{"compound": "monoclinic Al2GaP2As", "space_group": "Cm", "system": "biaxial ε_∥ = +1%, (001) plane", "method": "PBE", "theoretical minimum direct band gap [eV]": 1.463}